m-ZrO2, Cl–O complex (Cl_O–O_i), charge -2, spin 1/2, on the O site with 3 Zr at a mean 2.09 Å, about C1 symmetry, nucleus: Zr with 7 O at 2.06 to 2.28 Å, 3.15 Å from the atom with the most spin by HSE06 (remark: hardly checked against measurements for such a metal; much of the isotropic part may be the PAW potential's error; the isotropic part is numerically unsure by about 3 MHz; the orbital term is left out, and may be large; the isotropic part lacks core polarization) → ⁹¹Zr hyperfine interaction tensor eigenvalue closest to zero 17.9 MHz, ⁹¹Zr hyperfine interaction tensor eigenvalue of second-largest magnitude 32.0 MHz, ⁹¹Zr hyperfine interaction tensor eigenvalue of greatest magnitude 38.1 MHz
ordered Hf0.5Zr0.5O2 in No. 7, Sr–vacancy complex (Sr_Hf–V_O), polar orthorhombic phase, Hf and Zr in alternate (001) planes, charge +1, spin 1/2, on the O site with 2 Hf and 1 Zr at a mean 2.11 Å, about C1 symmetry, nucleus: Zr with 7 O at 2.06 to 2.29 Å, 2.09 Å from the atom with the most spin by HSE06 (remark: this charge is never the stable one; the isotropic part is numerically unsure by about 3 MHz; the isotropic part lacks core polarization) → ⁹¹Zr hyperfine interaction tensor eigenvalue closest to zero 12.2 MHz, ⁹¹Zr hyperfine interaction tensor eigenvalue of second-largest magnitude 12.8 MHz, ⁹¹Zr hyperfine interaction tensor eigenvalue of greatest magnitude 14.1 MHz